{"compound": "CsAg2AuS2", "space_group": "#12", "method": "r2SCAN+rVV10", "splitting of the top two valence bands [eV]": 0.18}
{"compound": "V2Co2GaSb", "space_group": "#122", "method": "r2SCAN meta-GGA", "splitting of the top two valence bands [eV]": 0.00}
{"compound": "CsLiScBr5", "space_group": "#15", "method": "r2SCAN+rVV10", "splitting of the top two valence bands [eV]": 0.00}
{"compound": "Sc(HCO2)3", "space_group": "#167", "method": "r2SCAN+rVV10", "splitting of the top two valence bands [eV]": 0.00}
{"compound": "YAgP2S6", "space_group": "#163", "method": "r2SCAN+rVV10", "splitting of the top two valence bands [eV]": 0.00}
{"compound": "K2LiGaSb2", "space_group": "#72", "method": "r2SCAN+rVV10", "splitting of the top two valence bands [eV]": 0.10}
{"compound": "CaYGa3O7", "space_group": "Cmm2", "method": "r2SCAN meta-GGA", "splitting of the top two valence bands [eV]": 0.00}
{"compound": "K3Ta3Si2O13", "space_group": "P-62m", "method": "r2SCAN meta-GGA", "splitting of the top two valence bands [eV]": 0.00}
{"compound": "Na6PtAs2", "space_group": "#166", "method": "r2SCAN meta-GGA", "splitting of the top two valence bands [eV]": 0.00}
{"compound": "Cs2NaInCl6", "space_group": "Fm-3m", "method": "r2SCAN+rVV10", "splitting of the top two valence bands [eV]": 0.00}
{"compound": "Cs3Rb5H8", "space_group": "R-3m", "method": "r2SCAN+rVV10", "splitting of the top two valence bands [eV]": 0.09}
{"compound": "Bi3ZrNbO9", "space_group": "#4", "method": "r2SCAN meta-GGA", "splitting of the top two valence bands [eV]": 0.09}